Calculated properties

hydroxylated (1̄11) surface of monoclinic HfO₂ with 2.3 terminal and 2.3 bridging OH groups per nm², Cl atom (in Cl5W; bonded to W; Cl-W 2.28 Å; one of 2 alike) of reacted WCl6 (split into Cl5W (on Hf and O) and Cl (on Hf)), surface coverage 0.76 nm⁻²
functional: HSE06 ΔSCF on r2SCAN+rVV10 geometries
remark: its lab check passed, but had no case like this; other products may be lower; less sure, as electrons probably drifted into a level that the hole pulls down
core-level Cl 2p3/2 binding energy (from the vacuum level of the adsorbate-free surface, calibrated to one measured line): 204.50 eV